We ran DFT (PBEsol) on the (001) surface of Zr6N2O [Pnnm] (19.5 Å film) and found that its theoretical Eg is 0.0 eV.